First-principles data

crystal, space group, theory, result
Ta2WTe6, C2/m, r2SCAN+rVV10, stiffness matrix element C44 30.7 GPa; stiffness matrix element C55 18.5 GPa; stiffness matrix element C66 28.8 GPa; stiffness matrix element C15 5.1 GPa; stiffness matrix element C25 5.2 GPa; stiffness matrix element C35 27.4 GPa
Co3(BO3)(PO4), Cm, r2SCAN+U, stiffness matrix element C11 162 GPa; stiffness matrix element C12 68.2 GPa; stiffness matrix element C13 90.8 GPa; stiffness matrix element C22 190 GPa; stiffness matrix element C23 58.9 GPa; stiffness matrix element C33 187 GPa
Fe2Ni3Rh3 intermetallic, Pmmm, DFT-r2SCAN, stiffness matrix element C44 145 GPa; stiffness matrix element C55 155 GPa; stiffness matrix element C66 131 GPa
lanthanum ruthenium germanide (La4RuGe), C2/c, DFT-r2SCAN, stiffness matrix element C44 24.1 GPa; stiffness matrix element C55 22.4 GPa; stiffness matrix element C66 14.2 GPa; stiffness matrix element C15 15.2 GPa; stiffness matrix element C25 3.2 GPa; stiffness matrix element C35 1.5 GPa
strontium tin selenide (SrSnSe2), Pmc2_1, r2SCAN+rVV10, stiffness matrix element C11 78.5 GPa; stiffness matrix element C12 39.1 GPa; stiffness matrix element C13 23.7 GPa; stiffness matrix element C22 63.9 GPa; stiffness matrix element C23 8.6 GPa; stiffness matrix element C33 75.4 GPa
W3Mo8, C2/m, DFT-r2SCAN, stiffness matrix element C44 117 GPa; stiffness matrix element C55 136 GPa; stiffness matrix element C66 117 GPa; stiffness matrix element C15 -23.8 GPa; stiffness matrix element C25 -0.6 GPa; stiffness matrix element C35 24.4 GPa
barium strontium nickel phosphide (BaSrNi2P2), P-3m1, DFT-r2SCAN, stiffness matrix element C11 145 GPa; stiffness matrix element C12 64.0 GPa; stiffness matrix element C13 42.9 GPa; stiffness matrix element C33 131 GPa; stiffness matrix element C44 37.5 GPa; stiffness matrix element C14 2.6 GPa
lanthanum zinc fluoride (LaZnF5), C2/c, DFT-r2SCAN, stiffness matrix element C46 -10.5 GPa
SrCu2Al3 intermetallic, P6/mmm, DFT-r2SCAN, stiffness matrix element C11 151 GPa; stiffness matrix element C12 40.9 GPa; stiffness matrix element C13 46.9 GPa; stiffness matrix element C33 180 GPa; stiffness matrix element C44 70.1 GPa
La6GeTe5, C2/m, r2SCAN+rVV10, stiffness matrix element C46 23.3 GPa
C5H6O6U, P2_1/c, r2SCAN+rVV10, stiffness matrix element C46 3.9 GPa
Y2NiGa2 intermetallic, C2/m, DFT-r2SCAN, stiffness matrix element C44 44.9 GPa; stiffness matrix element C55 47.3 GPa; stiffness matrix element C66 38.4 GPa; stiffness matrix element C15 -11.8 GPa; stiffness matrix element C25 14.5 GPa; stiffness matrix element C35 -4.1 GPa
copper indium molybdenum oxide (CuInMo2O8), C2/c, DFT-r2SCAN, stiffness matrix element C46 -10.3 GPa
KFe4HC13O13, Cc, r2SCAN+rVV10, stiffness matrix element C11 28.8 GPa; stiffness matrix element C12 9.5 GPa; stiffness matrix element C13 9.6 GPa; stiffness matrix element C22 23.3 GPa; stiffness matrix element C23 12.1 GPa; stiffness matrix element C33 31.1 GPa
Hf4PdCu, P4/mmm, DFT-r2SCAN, stiffness matrix element C11 222 GPa; stiffness matrix element C12 61.4 GPa; stiffness matrix element C13 123 GPa; stiffness matrix element C33 154 GPa; stiffness matrix element C44 73.9 GPa; stiffness matrix element C66 52.8 GPa
Y3Ag4Sn2Si2, Immm, DFT-r2SCAN, stiffness matrix element C55 46.4 GPa; stiffness matrix element C66 62.5 GPa